First-principles data

Within DFT (r2SCAN), Cs2KSi2O3(OH)5 (space group Cm) is found to have a volume per atom of 14.9 Å^3/atom.
HfSiO4 (space group I41/amd) was studied in an optimally tuned hybrid (PBE-based, with a spin-orbit correction), where its min. direct gap minus Eg (optimally tuned hybrid DFT) equals 0.40 eV.
Cs2Al4O7 (space group C2/m, no. 12) was studied in DFT (r2SCAN), where its crystal density equals 3.90 g/cm3 and its cohesive energy per atom equals 5.68 eV atom⁻¹.
Within DFT (r2SCAN), LiCuFeF6 (space group P4_2nm, no. 102) is found to have a max. atomic moment of 3.96 Bohr magnetons, a spontaneous magnetization of 0.00 T and an energy advantage of parallel spin alignment over the best alternative arrangement of -22 meV per magnetic atom.
Ca(N3)2 (space group Fd-3m) was studied in DFT (r2SCAN), where its volume per atom equals 73.1 Å^3/atom.
Within DFT (r2SCAN), LiBH4 (space group P4_2/nmc, no. 137) is found to have a crystal density of 0.78 g/cm3, an energy above the lowest-energy combination of other phases of 31 meV atom⁻¹ and a cohesive energy per atom of 3.19 eV atom⁻¹. In experiments on LiBH4 (orthorhombic, Pnma), the density is 0.667 g/cm³ (polycrystal, 298 K, X-ray density from lattice parameters, synchrotron X-ray diffraction).
Within r2SCAN+rVV10, PbBiO2F (space group Pnma, no. 62) is found to have a formation energy of -1.69 eV atom⁻¹.
Within r2SCAN+U, SrCo2PtO6 (space group C2/m) (no spin) is found to have a crystal density of 6.47 g/cm3.